Computed values

HSE run on Ga₄Ni₂CoCa in R-3m, (11-20) face, 6.0 Å thick film finished: computed bandgap = 0.0 eV
HSE run on Mg2Au2Ag in P4/mbm, (100) surface, 11.2 Å film finished: computed bandgap = 0.0 eV
r²SCAN run on Cu₂AgPt in R-3m, (11-20) face, 6.8 Å thick film finished: computed bandgap = 0.0 eV
HSE run on Hf₄SbAsP₂ in P-6m2, (11-20) face, 7.4 Å thick film finished: computed bandgap = 0.0 eV
HSE12+SOC run on ZnCoRhTa in I-4m2 finished: computed bandgap = 0.0 eV
HSE run on VZr₂Ta₃Hf₃ in R3 finished: computed bandgap = 0.0 eV
HISS run on TiRu3Al2 in P4/mmm, (101) surface, 11.4 Å film finished: computed bandgap = 0.0 eV
PBEsol0 run on LuAgTe₂ in P-3m1 finished: computed bandgap = 1.9 eV
HSE12 run on ZrTiC2 in R-3m finished: computed bandgap = 0.0 eV
N12 run on Hg2ZnTe3 in Cc finished: computed bandgap = 0.0 eV
GGA-PBEsol run on Ir₂RuW₃ in P4/mmm, (101) face, 8.0 Å thick film finished: computed bandgap = 0.0 eV
HSE run on InNb₄C₂Se in P-6m2, (11-20) face, 6.5 Å thick film finished: computed bandgap = 0.0 eV
HISS run on Mg₂SeTe in R-3m, (11-20) face, 12.1 Å thick film finished: computed bandgap = 1.9 eV
HSE run on LaCsTe₂ in R-3m finished: computed bandgap = 2.3 eV
BLYP run on Cu₁₀Pt₂PdCo in Pm finished: computed bandgap = 0.0 eV
HSE06+D3(BJ) run on NbTa₃Se₈ in P-3m1 finished: computed bandgap = 0.0 eV
TM run on Hf2ZrTiIr8Zn4 in Imm2 finished: computed bandgap = 0.0 eV
r2SCAN+D3(BJ) run on AlZn₂Ti₅ in I4/mmm, (100) face, 4.0 Å thick film finished: computed bandgap = 0.0 eV
HSE run on LuFrSe₂ in R-3m, (11-20) face, 10.3 Å thick film finished: computed bandgap = 2.5 eV
mTASK run on CdAg₂SiS₂Te₂ in Fmm2 finished: computed bandgap = 1.3 eV
HSE run on TaNbNi2Al4 in Cm, (010) surface, 5.6 Å film finished: computed bandgap = 0.0 eV
GGA-PBEsol run on barium digermanide (BaGe₂) in Cmmm finished: computed bandgap = 0.0 eV [expt.: BaGe2 (orthorhombic, Pnma): band gap = 1.0 eV]
HSE run on GaZn₂Y in P6₃/mmc, (10-10) face, 11.1 Å thick film finished: computed bandgap = 0.0 eV
HSE run on Ga₂Au₂HfLa in P-6m2, (11-20) face, 6.7 Å thick film finished: computed bandgap = 0.0 eV
HISS run on GaInNAs in R3m, (11-20) face, 5.6 Å thick film finished: computed bandgap = 1.2 eV
v2-sregTM run on CsCl-type thorium monoantimonide, (110) face, 16.2 Å thick film finished: computed bandgap = 0.0 eV
HSE run on CdMgS₂ in P-4m2 finished: computed bandgap = 3.1 eV
PBEsol+DMFT run on MoSc₆As₂ in P-62m finished: computed bandgap = 0.0 eV
HSE run on NbTl₂CsTeSe₃ in Cm finished: computed bandgap = 2.2 eV
MS-PBEl run on KIrS2 in P-3m1, (11-20) surface, 14.7 Å film finished: computed bandgap = 0.7 eV
MS-B86bl run on Zr₈N₃O₂ in C2/m finished: computed bandgap = 0.0 eV
LDA run on Pd₅Rh in P4/mmm, (101) face, 10.6 Å thick film finished: computed bandgap = 0.0 eV